| compound | case | functional | remark | result |
|---|---|---|---|---|
| hydrogen-passivated (2×1) reconstruction of the silicon (001) surface, outside the reaction site | reaction H2O(g) → OH* + H* (dissociative adsorption) at neighbouring atoms of two dimers in one row (bare Si and bare Si), surface supercell of 2.36 nm² | transition-state theory on HSE06-D3(BJ)//r2SCAN+rVV10 | r2SCAN+rVV10 missed its lab check on barriers | log10(rate/s⁻¹) per free site from the gas at 1 Torr, 1000 °C 4.7 |
| α-cristobalite SiO2(101) slab terminated by 4.9 single Si–OH groups per nm² of surface | etch step (*O)2ZrF2 + HCl(g) → (*O)ZrClF2···*OH (HCl adding across the Zr-O back bond; once the site has reacted with 1 HF; Zr in place of the reacting Si atom; the site also has a dative bond to *OH), in-plane cell area of 1.63 nm² | transition-state theory on RPBE//r2SCAN+rVV10 | r2SCAN+rVV10 missed its lab check on barriers | log10(r/s⁻¹) for barrier crossing per vacant site from the gas at 1 Torr and 250 °C 0.1; log10(r/s⁻¹) for barrier crossing per vacant site from the gas at 1 Torr and 600 °C 1.2 |
| clean Si(001)-2x1 | reaction SiH3CH3(g) → SiH2CH3* + H* (dissociative adsorption) at neighbouring atoms of two dimers in one row (bare Ge and bare Ge), surface supercell of 2.36 nm² | transition-state theory on r2SCAN+rVV10 | this method missed its lab check on barriers; a state with two lone dangling bonds may have a lower, spin-polarized form | log10(rate/s⁻¹) per free site from the gas at 1 Torr, 400 °C 1.0; log10(rate/s⁻¹) per free site from the gas at 1 Torr, 600 °C 1.3; log10(rate/s⁻¹) per free site from the gas at 1 Torr, 800 °C 1.5; log10(rate/s⁻¹) per free site from the gas at 1 Torr, 1000 °C 1.7; log₁₀ of the first-order rate constant for reaction from the adsorbed state, in s⁻¹, at 400 °C 8.0; log₁₀ of the first-order rate constant for reaction from the adsorbed state, in s⁻¹, at 600 °C 8.9 |